Q: What does DFT (r2SCAN) give for calcium iridium gold carbide (Ca2IrAuC) in P4/mmm, tetragonal?
A: The real part of the relative permittivity at 633 nm is -0.60 and the imaginary part of the relative permittivity at 633 nm is 8.8.

Q: What does DFT (r2SCAN) give for La6Ag5Sn intermetallic in Immm, orthorhombic?
A: The real part of the relative permittivity at 633 nm is -4.8 and the imaginary part of the relative permittivity at 633 nm is 14.

Q: What does r²SCAN+rVV10 give for nickel palladium niobium telluride (NiPdNbTe3) in P21/m, monoclinic?
A: The real part of the relative permittivity at 633 nm is 8.8 and the imaginary part of the relative permittivity at 633 nm is 14.

Q: What does DFT (r2SCAN) give for Mg14NiCu in Amm2?
A: The real part of the relative permittivity at 633 nm is -32 and the imaginary part of the relative permittivity at 633 nm is 18.

Task: estimate the DFT (r2SCAN) result for BaCu4Al8 intermetallic in I4/mmm, tetragonal.
Answer: real part of the relative permittivity at 633 nm -5.2 and imaginary part of the relative permittivity at 633 nm 36

Q: What does DFT (r2SCAN) give for Ti8C3N4 in C2/m, monoclinic?
A: The real part of the relative permittivity at 633 nm is -2.5 and the imaginary part of the relative permittivity at 633 nm is 18.

Task: estimate the DFT (r2SCAN) result for scandium tantalum carbide (ScTaC2) in R-3m, rhombohedral.
Answer: real part of the relative permittivity at 633 nm 3.3 and imaginary part of the relative permittivity at 633 nm 15

Task: estimate the DFT (r2SCAN) result for SrCu2Ge2 in P4/nmm.
Answer: real part of the relative permittivity at 633 nm -9.1 and imaginary part of the relative permittivity at 633 nm 7.9

Task: estimate the DFT (r2SCAN) result for MgRhCu4 in F-43m.
Answer: real part of the relative permittivity at 633 nm -10 and imaginary part of the relative permittivity at 633 nm 31

Task: estimate the DFT (r2SCAN) result for Ca8Mg2Au in C2/m.
Answer: real part of the relative permittivity at 633 nm -8.0 and imaginary part of the relative permittivity at 633 nm 5.9

Q: What does DFT (r2SCAN) give for La2Sn3 intermetallic in P4/mbm, tetragonal?
A: The real part of the relative permittivity at 633 nm is -0.64 and the imaginary part of the relative permittivity at 633 nm is 20.

Task: estimate the DFT (r2SCAN) result for CuZn8 intermetallic in I4/mmm, tetragonal.
Answer: real part of the relative permittivity at 633 nm -37 and imaginary part of the relative permittivity at 633 nm 12

Q: What does DFT (r2SCAN) give for Sr4Pd3Ga intermetallic in Pmm2, orthorhombic?
A: The real part of the relative permittivity at 633 nm is -3.5 and the imaginary part of the relative permittivity at 633 nm is 12.

Task: estimate the DFT (r2SCAN) result for Y8Ge5P in I-4, tetragonal.
Answer: real part of the relative permittivity at 633 nm 4.6 and imaginary part of the relative permittivity at 633 nm 15

Q: What does r²SCAN+rVV10 give for La2SeS in Pmmn, orthorhombic?
A: The real part of the relative permittivity at 633 nm is -2.4 and the imaginary part of the relative permittivity at 633 nm is 2.1.

Task: estimate the DFT (r2SCAN) result for TiPt6Cu5 intermetallic in Cmmm, orthorhombic.
Answer: real part of the relative permittivity at 633 nm -2.7 and imaginary part of the relative permittivity at 633 nm 27